| compound | system | functional | remark | result |
|---|---|---|---|---|
| Rh(CH$_2$CHCH$_2$)(CO)$_2$* → Rh(CO)$_2$* + CH$_2$CHCH$_2$* on Rh(211) precovered with 7.5 O atoms/nm² | surface cell area 1.07 nm² | r2SCAN+rVV10//rev-vdW-DF2 | the same calculation in rev-vdW-DF2 missed its lab check on clean surfaces' barriers; the layer rearranges into a higher form than its reference, and a lower one may exist; the slab's lower magnetic state isn't used | activation barrier from the adsorbed reactant 0.42 eV; energy of the transition state relative to the gas-phase reactant -2.58 eV |
| the reaction MoCp2Cl2* → MoCp2Cl* + Cl* on Mo(110) precovered with 24.0 B per nm² | 1.75 nm² cell | optB88-vdW//rev-vdW-DF2 | the same calculation in rev-vdW-DF2 missed its lab check on clean surfaces' barriers; the search may have missed a lower arrangement of the layer | activation barrier from the adsorbed reactant 0.35 eV; energy of the transition state relative to the gas-phase reactant -1.78 eV |
| CHOH(ads) → CH(ads) + OH(ads) on Al-terminated ZrAl3-type ZrAl$_3$(110) | - | optB88-vdW//rev-vdW-DF2 | the same calculation in rev-vdW-DF2 missed its lab check | activation barrier from the adsorbed reactant 0.15 eV |
| reaction Ru(cymene)(chd)* → Ru(cyclo[CH2CHCHCHCHCH])(cymene)* + H* on Ru(10-15) precovered with 0.6 cymene per nm² | 1.69 nm² cell, chd: 1,3-cyclohexadiene, cymene: p-cymene | RPBE//rev-vdW-DF2 | an adsorbate's ring lies on the surface, and has nearly left its metal; it may split as it lands; the barrier may be far too high, as the path may not begin at the reactant's lowest pose; the layer rearranges into a higher form than its reference, and a lower one may exist; the search may have missed a lower arrangement of the layer | activation barrier from the adsorbed reactant 0.75 eV |
| CF$_3$C(O)CC(CF$_3$)O* → CF$_2$C(O)CC(CF$_3$)O* + F* step on a η2-CuAl(001) slab with Al/Cu termination, Miller indices referred to axes b < c < a | - | RPBE//rev-vdW-DF2 | - | activation barrier from the adsorbed reactant 0.38 eV |
| Al(CH$_3$CH(CH$_2$)CH$_3$)F_ads → Al(CH$_3$CH(CH$_2$)CH$_3$)_ads + F_ads on Ni$_2$Al$_3$(10$\bar{1}$1) (Al termination) | - | rev-vdW-DF2 | this method missed its lab check | activation barrier from the adsorbed reactant 0.33 eV |
| the reaction Ir(EtCp)(chd)* → Ir(cyclo[C(CHCH3)CHCHCHCH])(chd)* + H* on Ir(211) precovered with 7.7 O per nm² | 1.82 nm² cell, chd: 1,3-cyclohexadiene | optB88-vdW//rev-vdW-DF2 | the same calculation in rev-vdW-DF2 missed its lab check on clean surfaces' barriers; an adsorbate's ring lies on the surface, and has nearly left its metal; DFT didn't follow the whole path | activation barrier from the adsorbed reactant 0.80 eV |
| H atom transfer from adsorbed CH$_3$CH(CH$_3$)NCHCH to the Al-terminated NiAl(100) surface, leaving CH$_3$C(CH$_3$)NCHCH* | - | rev-vdW-DF2 | this method missed its lab check | activation barrier from the adsorbed reactant 0.87 eV |